Simulation summary

| Formula | Space group | Case | Method | Remark | Magnetic moment [μB per atom] |
|---|---|---|---|---|---|
| SnMn3As | R-3m, #166 | - | DFT (LDA) | not the ground state | 0.00 |
| Sn2Mn3V3 | Pm, #6 | +2% uniaxial strain along [010] | SCAN | doubtful | 0.84 |
| Ba2RuNbO6 | P4/mmm | +3% uniaxial strain along [110], other dimensions held | WC | - | 0.11 |
| CoHfSi | F-43m, #216 | - | WC | - | 0.11 |
| NiCoB | Fmmm, #69 | - | DFT (LDA) | - | 0.11 |
| B2 MnNi | - | - | DFT-PBE | - | 0.00 |
| NiPd | R-3m, #166 | -0.75% biaxial strain in the (0001) plane | DFT-PBEsol | - | 0.49 |
| NiO | - | 2D sheet, +0.75% biaxial strain in its plane | HSE03 | doubtful: the cells may be in different spin or electronic states, so their differences needn't come from the stated change | 0.67 |
| Fe2CoNi | R3m | - | DFT-PBE | - | 1.85 |
| Ge2VSbTe5 | P3m1, #156 | +0.8% biaxial strain in the (0001) plane | DFT (LDA) | - | 0.23 |
| CrAsO4 | Cmcm, #63 | - | DFT-PBE | not the ground state | 0.50 |
| Zn5Co2Sr2F18 | P-1, #2 | - | PBE+U | - | 0.00 |
| V2WNbO8 | Imm2, #44 | - | DFT-PBE | - | 0.37 |
| GdVO4 | I41/amd | -1% biaxial strain in the (110) plane | LAK | - | 1.17 |
| Hf2ZrCrC4 | C2/m | - | DFT-PBE | - | 0.21 |
| VAlO2Se2 | P-6m2, #187 | at 2 GPa | PBE+D3(BJ) | - | 0.07 |
| CdMn2O3 | C2/m | spins ferromagnetic | AM05 | - | 1.65 |
| AgNi4Co3 | P2/m, #10 | on the lattice of Co3Ni4Cu | WC | - | 0.92 |
| Ni3PtCo3Fe | P4mm, #99 | +2% uniaxial strain along [001] | PW91 | - | 1.27 |
| L11 CuNi | - | -1% biaxial strain in the (0001) plane | DFT-PBEsol | doubtful | 0.04 |
| VFeBiO5 | P-1, #2 | - | DFT-r2SCAN | - | 0.50 |
| BaMnGe2 | I4/mmm | - | DFT-PBE | - | 0.00 |
| Na4RuIrO6 | C2 | +0.5% uniaxial strain along [100] | DFT-PBE | - | 0.25 |
| V2SO6 | P4_2/mnm, #136 | - | PBE+U | - | 0.22 |